First-principles data

Within DFT (r2SCAN), the random-alloy phase of Cu1.533Ag0.467ZnSnS4 (I-42m, no. 121) is found to have a ⟨d_NN(Ag–S)⟩ of 2.51 Å and a ⟨d_NN(Cu–S)⟩ of 2.30 Å.
The random-alloy phase of V3Si0.25Sb0.75 (Pm-3n, no. 223) was studied in DFT (r2SCAN), where its ⟨d_NN(V–Si)⟩ equals 2.64 Å and its ⟨d_NN(V–Sb)⟩ equals 2.74 Å.
Within DFT (r2SCAN), the random-alloy phase of Hf2Si0.75Ga0.25 (I4/mcm, no. 140) is found to have a ⟨d_NN(Hf–Si)⟩ of 2.80 Å, a ⟨d_NN(Hf–Ga)⟩ of 2.82 Å, a ⟨d_NN(Si–Si)⟩ of 2.59 Å, a ⟨d_NN(Si–Ga)⟩ of 2.60 Å and a ⟨d_NN(Ga–Ga)⟩ of 2.61 Å.
Within DFT (r2SCAN), the random-alloy phase of ZnSi0.75Ge0.25As2 (I-42d, no. 122) is found to have a ⟨d_NN(Ge–As)⟩ of 2.43 Å and a ⟨d_NN(Si–As)⟩ of 2.37 Å.
The random-alloy phase of Sn0.128W0.872S2 (R3m, no. 160) was studied in r2SCAN+rVV10 (remark: The semilocal gap was 0.05 eV narrower at other k-points than at the end members' valleys, so the gap is too wide by about that), where its ⟨d_NN(W–S)⟩ equals 2.42 Å and its ⟨d_NN(Sn–S)⟩ equals 2.56 Å.
The random-alloy phase of Ba5Nb3TaO15 (P-3m1, no. 164) was studied in DFT (r2SCAN), where its ⟨d_NN(Nb–O)⟩ equals 1.96 Å and its ⟨d_NN(Ta–O)⟩ equals 1.96 Å.
The random-alloy phase of MgAl0.75V1.25O4 (I41/a, no. 88) was studied in r2SCAN+U, where its ⟨d_NN(V–O)⟩ equals 2.02 Å and its ⟨d_NN(Al–O)⟩ equals 1.93 Å.
Within r2SCAN+rVV10, the random-alloy phase of V0.25Cd0.75S (P63mc, no. 186) is found to have a ⟨d_NN(Cd–S)⟩ of 2.54 Å and a ⟨d_NN(V–S)⟩ of 2.40 Å.